Computed values

1. ordered Hf₀.₅Zr₀.₅O₂ [Pc, #7], lanthanum incorporated on the zirconium sublattice, total magnetization (μB): 1 for q = 0, 0 for q = -1: DD-r2SCAN (remark: the same atoms are lower as another defect; the host also self-traps holes; from an extrapolated curve; such barriers missed their lab check, and real ones can be far lower) Eb,p (classical, CC diagram, q = -1 before capture) 0.00 eV, Marcus activation energy for hole capture by the defect in charge state -1 0.01 eV
2. 4H-CSi, magnesium incorporated on the silicon sublattice adjacent to a silicon-on-carbon antisite defect, on the quasi-cubic site of C and the quasi-cubic site of Si, net spin 0 μB at charge 0 and 1 μB at charge -1: HSE06 (remark: such barriers missed their lab check, and real ones can be far lower) classical barrier to electron trapping by the defect in charge state 0, from configuration-coordinate curves 1.10 eV, Marcus activation energy for electron capture by the defect in charge state 0 1.19 eV, Eb,p (classical, CC diagram, q = -1 before capture) 1.36 eV, Marcus activation energy for hole capture by the defect in charge state -1 0.86 eV
3. theta-Al₂O₃, oxygen vacancy defect, 3-fold Al-coordinated O site, mean distance 1.83 Å, total magnetic moment 0 μB for q = +2 and 1 μB for q = +1: HSE06 (remark: one charge is never the lowest (negative U); one vibration describes it poorly; from an extrapolated curve; such barriers missed their lab check, and real ones can be far lower) classical barrier to electron trapping by the defect in charge state +2, from configuration-coordinate curves 0.28 eV
4. GaInO₄Zn [P2/m, #10], tin incorporated on the indium sublattice adjacent to tungsten incorporated on the indium sublattice, cations ordered, sites In with 6 O at a mean 2.19 Å and In with 6 O at a mean 2.19 Å, net moment 1 μB at charge +3 and 2 μB at charge +2, taken in its metastable configuration at charge +2: r²SCAN (remark: the pair isn't bound at some charges; from an extrapolated curve; such barriers missed their lab check, and real ones can be far lower) classical barrier to electron trapping by the defect in charge state +3, from configuration-coordinate curves 0.11 eV, Marcus activation energy for electron capture by the defect in charge state +3 0.11 eV, Marcus activation energy for hole capture by the defect in charge state +2 0.16 eV
5. monoclinic ZrO2 [P21/c], Sr on Zr's site, net spin 2 μB at charge +2 and 1 μB at charge +1, in a metastable form at charge +1: DD-r2SCAN (remark: the same atoms are lower as another defect; the host also self-traps holes; from an extrapolated curve; such barriers missed their lab check, and real ones can be far lower) Eb,p (classical, CC diagram, q = +1 before capture) 0.03 eV, Marcus activation energy for hole capture by the defect in charge state +1 0.05 eV
6. monoclinic Ga₂O₃, cadmium incorporated on the gallium sublattice, 6-fold O-coordinated Ga site, mean distance 2.00 Å, total magnetic moment 2 μB for q = +1 and 1 μB for q = 0: HISS (remark: from an extrapolated curve; such barriers missed their lab check, and real ones can be far lower) classical barrier to electron trapping by the defect in charge state +1, from configuration-coordinate curves 1.29 eV
7. rutile O₂Ti [P4₂/mnm, #136], iron incorporated on the titanium sublattice, total magnetization (μB): 4 for q = +2, 3 for q = +1: HISS (remark: one charge is never the lowest (negative U); the spin is unsure; a lower electronic state was found; the carrier changes its orbital on the way; depends on the cell's size; the host also self-traps holes; from an extrapolated curve; such barriers missed their lab check, and real ones can be far lower) Eb,p (classical, CC diagram, q = +1 before capture) 0.02 eV
8. monoclinic HfO2 [P21/c], Ti on Hf's site next to interstitial N, net spin 1 μB at charge -2 and 0 μB at charge -3, in a metastable form at charge -2: HSE06 (remark: one charge is never the lowest (negative U); the same atoms are lower as another defect; the host also self-traps holes; from an extrapolated curve; such barriers missed their lab check, and real ones can be far lower) Eb,p (classical, CC diagram, q = -3 before capture) 0.22 eV
9. diamond cubic Si, substitutional aluminum adjacent to substitutional gallium, total magnetization (μB): 1 for q = -1, 0 for q = -2: DD-r2SCAN (remark: the pair isn't bound at some charges; such barriers missed their lab check, and real ones can be far lower) classical barrier to electron trapping by the defect in charge state -1, from configuration-coordinate curves 0.00 eV, Marcus activation energy for electron capture by the defect in charge state -1 0.00 eV, Marcus activation energy for hole capture by the defect in charge state -2 0.69 eV
10. rhombohedral LaAlO3 [R-3c], Sb on Al's site, net spin 0 μB at charge +2 and 1 μB at charge +1: HISS (remark: one charge is never the lowest (negative U); from an extrapolated curve; such barriers missed their lab check, and real ones can be far lower) classical barrier to electron trapping by the defect in charge state +2, from configuration-coordinate curves 0.31 eV, Marcus activation energy for electron capture by the defect in charge state +2 0.30 eV, Marcus activation energy for hole capture by the defect in charge state +1 2.20 eV
11. α-quartz O₂Si, sulfur incorporated on the oxygen sublattice adjacent to tin incorporated on the silicon sublattice, total spin moment of 1 μB in the +3 charge state and 0 μB in the +2 charge state, with a metastable structure in the +2 charge state: HISS (remark: it has rearranged away from the named sites; one charge is never the lowest (negative U); an unsure charge correction; such barriers missed their lab check, and real ones can be far lower) Eb,p (classical, CC diagram, q = +2 before capture) 0.06 eV, Marcus activation energy for hole capture by the defect in charge state +2 0.06 eV
12. cubic InP [F4̄3m, #216], niobium incorporated on the indium sublattice, total magnetization (μB): 1 for q = +1, 2 for q = 0: DD-r2SCAN (remark: such barriers missed their lab check, and real ones can be far lower) classical barrier to electron trapping by the defect in charge state +1, from configuration-coordinate curves 0.96 eV, Marcus activation energy for electron capture by the defect in charge state +1 0.90 eV, Marcus activation energy for hole capture by the defect in charge state 0 0.42 eV
13. wurtzite GaN [P63mc], Al on Ga's site next to Li on Ga's site, net spin 2 μB at charge 0 and 1 μB at charge -1: HISS (remark: from an extrapolated curve; such barriers missed their lab check, and real ones can be far lower) classical barrier to electron trapping by the defect in charge state 0, from configuration-coordinate curves 1.26 eV, Eb,p (classical, CC diagram, q = -1 before capture) 0.03 eV
14. C [Fd-3m], vacancy of C next to interstitial H, net spin 2 μB at charge -1 and 1 μB at charge -2: DD-r2SCAN (remark: from an extrapolated curve; such barriers missed their lab check, and real ones can be far lower) classical barrier to electron trapping by the defect in charge state -1, from configuration-coordinate curves 1.35 eV
15. w-AlN, scandium incorporated on the aluminum sublattice adjacent to an aluminum vacancy defect, total spin moment of 1 μB in the -2 charge state and 0 μB in the -3 charge state, with a metastable structure in the -2 charge state: HSE06 (remark: the carrier changes its orbital on the way; such barriers missed their lab check, and real ones can be far lower) classical barrier to electron trapping by the defect in charge state -2, from configuration-coordinate curves 1.25 eV, Marcus activation energy for electron capture by the defect in charge state -2 1.38 eV, Marcus activation energy for hole capture by the defect in charge state -3 1.25 eV
16. zinc-blende CdTe [F-43m], Ag on Cd's site, net spin 1 μB at charge 0 and 0 μB at charge -1: HSE06 (remark: from an extrapolated curve; such barriers missed their lab check, and real ones can be far lower) classical barrier to electron trapping by the defect in charge state 0, from configuration-coordinate curves 2.30 eV, Eb,p (classical, CC diagram, q = -1 before capture) 0.04 eV